{"compound": "rutile GeO2", "system": "F replacing O, +1 charge state, 1 × 10²⁰ defects per cm³, at 300 K within the relaxation time approximation, excluding scattering by free carriers", "method": "HSE06 (partly with r2SCAN force constants) + T-matrix and Boltzmann transport", "remark": "the same calculation in r2SCAN missed its lab check on dopants that give free carriers; the defect's scattering is probably a little low", "upper cutoff frequency for 50% of the cumulative phonon thermal conductivity [THz]": 3.9, "phonon MFP at 50% thermal conductivity accumulation [nm]": 71}
{"compound": "bixbyite In2O3", "system": "Cl replacing O, +1 charge state, 1 × 10²⁰ defects per cm³, at 300 K within the relaxation time approximation, excluding scattering by free carriers", "method": "PBEsol (partly with r2SCAN force constants) + T-matrix and Boltzmann transport", "remark": "the same calculation in r2SCAN missed its lab check on dopants that give free carriers; the defect's scattering is probably a little low", "upper cutoff frequency for 50% of the cumulative phonon thermal conductivity [THz]": 1.4, "phonon MFP at 50% thermal conductivity accumulation [nm]": 120}
{"compound": "zinc-blende GaP", "space_group": "F-43m", "system": "Mo on Ga's site, charge -1, no free-carrier scattering, 1e20 defects/cm³, 300 K, relaxation-time approximation", "method": "r2SCAN + T-matrix and Boltzmann transport", "remark": "this method missed its lab check on dopants that give free carriers; the defect's scattering is probably a little low", "upper cutoff frequency for 50% of the cumulative phonon thermal conductivity [THz]": 1.9, "phonon MFP at 50% thermal conductivity accumulation [nm]": 760}
{"compound": "zinc-blende InP", "space_group": "F-43m", "system": "Zr on In's site, charge +1, no free-carrier scattering, 1e20 defects/cm³, 300 K, relaxation-time approximation", "method": "r2SCAN + T-matrix and Boltzmann transport", "remark": "this method missed its lab check on dopants that give free carriers; the defect's scattering is probably a little low", "upper cutoff frequency for 50% of the cumulative phonon thermal conductivity [THz]": 1.3, "phonon MFP at 50% thermal conductivity accumulation [nm]": 340}
{"compound": "zinc-blende GaAs", "space_group": "F-43m, No. 216", "system": "H interstitial, +1 charge state, 1 × 10²⁰ defects per cm³, at 300 K within the relaxation time approximation, excluding scattering by free carriers", "method": "HSE06 (partly with r2SCAN force constants) + T-matrix and Boltzmann transport", "remark": "the same calculation in r2SCAN missed its lab check on dopants that give free carriers; the defect's scattering is probably a little low; from a small supercell, whose images affect the defect strongly; rough, as an atom is too loosely held to be harmonic", "upper cutoff frequency for 50% of the cumulative phonon thermal conductivity [THz]": 1.9, "phonon MFP at 50% thermal conductivity accumulation [nm]": 120}
{"compound": "C", "space_group": "Fd-3m", "system": "Mo on C's site, charge -1, 1 unpaired electron, no free-carrier scattering, 1e20 defects/cm³, 300 K, relaxation-time approximation", "method": "r2SCAN + T-matrix and Boltzmann transport", "remark": "this method missed its lab check on dopants that give free carriers; leaves out scattering by the defect's spin or reorientation; rough, as its electronic state depends on the k-points; the force constants are rough", "upper cutoff frequency for 50% of the cumulative phonon thermal conductivity [THz]": 11, "phonon MFP at 50% thermal conductivity accumulation [nm]": 150}
{"compound": "beta-Ga2O3", "space_group": "C2/m", "system": "N on O's site, threefold (two tetrahedral Ga neighbors) O site, charge +1, N relaxed off the site, no free-carrier scattering, 1e20 defects/cm³, 300 K, relaxation-time approximation", "method": "HSE06 (partly with r2SCAN force constants) + T-matrix and Boltzmann transport", "remark": "the same calculation in r2SCAN missed its lab check on dopants that give free carriers; the defect's scattering is probably a little low", "upper cutoff frequency for 50% of the cumulative phonon thermal conductivity [THz]": 2.1, "phonon MFP at 50% thermal conductivity accumulation [nm]": 78}
{"compound": "rutile SnO2", "space_group": "P42/mnm, No. 136", "system": "Zr replacing Sn, uncharged defects at 1E20/cm3, 300 K, relaxation-time approx.", "method": "r2SCAN + T-matrix and Boltzmann transport", "remark": "this method missed its lab check", "upper cutoff frequency for 50% of the cumulative phonon thermal conductivity [THz]": 3.0, "phonon MFP at 50% thermal conductivity accumulation [nm]": 78}
{"compound": "cubic B1 N1", "space_group": "F-43m, No. 216", "system": "Mg replacing B, 300 K, defect conc. 1E20/cm3, q = +1, 2 unpaired e⁻, relaxation-time approx., excl. free-carrier scattering", "method": "HSE06 (partly with r2SCAN force constants) + T-matrix and Boltzmann transport", "remark": "the same calculation in r2SCAN missed its lab check on dopants that give free carriers; the defect's scattering is probably a little low; leaves out scattering by the defect's spin or reorientation; rough, as its spin state depends on the k-points", "upper cutoff frequency for 50% of the cumulative phonon thermal conductivity [THz]": 6.4, "phonon MFP at 50% thermal conductivity accumulation [nm]": 250}
{"compound": "diamond-cubic Ge", "system": "Sn substitutional, uncharged defects at 1E20/cm3, 300 K, relaxation-time approx.", "method": "HSE06 (partly with r2SCAN force constants) + T-matrix and Boltzmann transport", "remark": "the same calculation in r2SCAN missed its lab check", "upper cutoff frequency for 50% of the cumulative phonon thermal conductivity [THz]": 1.3, "phonon MFP at 50% thermal conductivity accumulation [nm]": 730}
{"compound": "zinc-blende InAs", "space_group": "F-43m, No. 216", "system": "Er replacing In, uncharged defects at 1E20/cm3, 300 K, relaxation-time approx.", "method": "HSE06 (partly with r2SCAN force constants) + T-matrix and Boltzmann transport", "remark": "the same calculation in r2SCAN missed its lab check", "upper cutoff frequency for 50% of the cumulative phonon thermal conductivity [THz]": 0.95, "phonon MFP at 50% thermal conductivity accumulation [nm]": 320}
{"compound": "zinc-blende AlP", "space_group": "F-43m", "system": "interstitial H, charge +1, no free-carrier scattering, 1e20 defects/cm³, 300 K, relaxation-time approximation", "method": "HSE06 (partly with r2SCAN force constants) + T-matrix and Boltzmann transport", "remark": "the same calculation in r2SCAN missed its lab check on dopants that give free carriers; the defect's scattering is probably a little low; rough, as an atom is too loosely held to be harmonic", "upper cutoff frequency for 50% of the cumulative phonon thermal conductivity [THz]": 4.0, "phonon MFP at 50% thermal conductivity accumulation [nm]": 74}
{"compound": "wurtzite AlN", "space_group": "P63mc", "system": "Ba on Al's site, charge -1, no free-carrier scattering, 1e20 defects/cm³, 300 K, relaxation-time approximation", "method": "PBEsol (partly with r2SCAN force constants) + T-matrix and Boltzmann transport", "remark": "the same calculation in r2SCAN missed its lab check on dopants that give free carriers; the defect's scattering is probably a little low; from a small supercell, whose images affect the defect strongly", "upper cutoff frequency for 50% of the cumulative phonon thermal conductivity [THz]": 6.5, "phonon MFP at 50% thermal conductivity accumulation [nm]": 45}
{"compound": "B1 MgO", "system": "F replacing O, +1 charge state, 1 × 10²⁰ defects per cm³, at 300 K within the relaxation time approximation, excluding scattering by free carriers", "method": "r2SCAN + T-matrix and Boltzmann transport", "remark": "this method missed its lab check on dopants that give free carriers; the defect's scattering is probably a little low", "upper cutoff frequency for 50% of the cumulative phonon thermal conductivity [THz]": 6.2, "phonon MFP at 50% thermal conductivity accumulation [nm]": 38}
{"compound": "zinc-blende GaSb", "system": "H replacing Sb, RTA at 300 K, 1×10²⁰ cm⁻³ defects in the -2 charge state, H displaced on relaxation into an interstitial–vacancy-like pair, without phonon–carrier scattering", "method": "HSE06 (partly with r2SCAN force constants) + T-matrix and Boltzmann transport", "remark": "the same calculation in r2SCAN missed its lab check on dopants that give free carriers; the defect's scattering is probably a little low; from a small supercell, whose images affect the defect strongly; rough, as an atom is too loosely held to be harmonic", "upper cutoff frequency for 50% of the cumulative phonon thermal conductivity [THz]": 0.74, "phonon MFP at 50% thermal conductivity accumulation [nm]": 290}
{"compound": "zinc-blende BP", "system": "Sb replacing B, charge state +1, 1 unpaired electron, free-carrier scattering neglected, defect concentration 1 × 10²⁰ cm⁻³, T = 300 K, RTA", "method": "PBEsol (partly with r2SCAN force constants) + T-matrix and Boltzmann transport", "remark": "the same calculation in r2SCAN missed its lab check on dopants that give free carriers; leaves out scattering by the defect's spin or reorientation; from a small supercell, whose images affect the defect strongly", "upper cutoff frequency for 50% of the cumulative phonon thermal conductivity [THz]": 5.7, "phonon MFP at 50% thermal conductivity accumulation [nm]": 110}
{"compound": "zinc-blende SiC", "system": "Cd replacing C, +4 charge state, 1 × 10²⁰ defects per cm³, at 300 K within the relaxation time approximation, excluding scattering by free carriers", "method": "r2SCAN + T-matrix and Boltzmann transport", "remark": "this method missed its lab check on dopants that give free carriers; the defect's scattering is probably a little low", "upper cutoff frequency for 50% of the cumulative phonon thermal conductivity [THz]": 5.1, "phonon MFP at 50% thermal conductivity accumulation [nm]": 230}
{"compound": "alpha-Al2O3", "system": "Cr replacing Al, charge state 0, 3 unpaired spins, defect concentration 1e20 cm⁻³, at 300 K in the relaxation time approximation", "method": "HSE06 (partly with r2SCAN force constants) + T-matrix and Boltzmann transport", "remark": "the same calculation in r2SCAN missed its lab check; leaves out scattering by the defect's spin or reorientation", "upper cutoff frequency for 50% of the cumulative phonon thermal conductivity [THz]": 4.7, "phonon MFP at 50% thermal conductivity accumulation [nm]": 50}
{"compound": "bromellite (BeO)", "system": "P replacing O, neutral charge state, 1 unpaired electron, defect concentration 1 × 10²⁰ cm⁻³, T = 300 K, RTA", "method": "r2SCAN + T-matrix and Boltzmann transport", "remark": "this method missed its lab check; leaves out scattering by the defect's spin or reorientation; the change in the bonds probably reaches beyond the atoms calculated", "upper cutoff frequency for 50% of the cumulative phonon thermal conductivity [THz]": 10, "phonon MFP at 50% thermal conductivity accumulation [nm]": 37}
{"compound": "beta-Si3N4", "space_group": "P63/m, No. 176", "system": "Se replacing N, N site at Wyckoff position 2c (3-fold axis), +1 charge state, defect density 1e20 cm⁻³, RTA at 300 K, excluding phonon scattering by free electrons or holes", "method": "r2SCAN + T-matrix and Boltzmann transport", "remark": "this method missed its lab check on dopants that give free carriers; the defect's scattering is probably a little low; this method makes the pure crystal's conductivity far too high", "upper cutoff frequency for 50% of the cumulative phonon thermal conductivity [THz]": 3.8, "phonon MFP at 50% thermal conductivity accumulation [nm]": 120}
{"compound": "c-BAs", "system": "F interstitial, +1 charge state, 1 × 10²⁰ defects per cm³, at 300 K within the relaxation time approximation, excluding scattering by free carriers", "method": "r2SCAN + T-matrix and Boltzmann transport", "remark": "this method missed its lab check on dopants that give free carriers; rough, as an atom is too loosely held to be harmonic; its structure depends on the supercell's size", "upper cutoff frequency for 50% of the cumulative phonon thermal conductivity [THz]": 4.1, "phonon MFP at 50% thermal conductivity accumulation [nm]": 250}
{"compound": "diamond cubic Si", "space_group": "Fd-3m, No. 227", "system": "Pt substitutional, uncharged defects at 1E20/cm3, 300 K, relaxation-time approx.", "method": "r2SCAN + T-matrix and Boltzmann transport", "remark": "this method missed its lab check; rough, as its electronic state depends on the k-points; rough, as an atom is too loosely held to be harmonic", "upper cutoff frequency for 50% of the cumulative phonon thermal conductivity [THz]": 5.2, "phonon MFP at 50% thermal conductivity accumulation [nm]": 24}
{"compound": "wurtzite InN", "system": "H interstitial, +1 charge state, 1 × 10²⁰ defects per cm³, at 300 K within the relaxation time approximation, excluding scattering by free carriers", "method": "r2SCAN + T-matrix and Boltzmann transport", "remark": "this method missed its lab check on dopants that give free carriers; the defect's scattering is probably a little low; rough, as an atom is too loosely held to be harmonic", "upper cutoff frequency for 50% of the cumulative phonon thermal conductivity [THz]": 1.8, "phonon MFP at 50% thermal conductivity accumulation [nm]": 250}
{"compound": "ZnInGaO4", "space_group": "R3m", "system": "Mg on In's site, ordered model, charge +1, no free-carrier scattering, 1e20 defects/cm³, 300 K, relaxation-time approximation", "method": "HSE06 (partly with r2SCAN force constants) + T-matrix and Boltzmann transport", "remark": "the same calculation in r2SCAN missed its lab check on dopants that give free carriers; the defect's scattering is probably a little low; the real, disordered material conducts heat much less well", "upper cutoff frequency for 50% of the cumulative phonon thermal conductivity [THz]": 1.4, "phonon MFP at 50% thermal conductivity accumulation [nm]": 230}